Calculated properties

* amorphous InGaZnO4, Zn atom (bonded to 4 O; 3.05 Å from the defect) at interstitial H (charge +1; as a hydroxyl; nearest metals Ga at 2.4 Å, In at 2.6 Å, Ga at 2.8 Å, Ga at 2.9 Å and Zn at 3.0 Å): LAK on r2SCAN geometries (remark: such values missed their lab check; a learned potential made the glass; includes a lasting rearrangement of the glass) zinc-67 quadrupolar coupling C_Q 20.5 MHz